Calculated properties

formula	case	functional	theoretical E_gap [eV]	experiment
ilmenite-type CdSnO3	ε = +1.5% along [11-20], all other strain components zero	GW (G0W0@PBE)	2.15	unstrained CdSnO3 (ilmenite, R-3): band gap 3.07 eV